NiFeSr2O6 (space group P4/mmm) by PBE+U -> calculated band gap 0.00 eV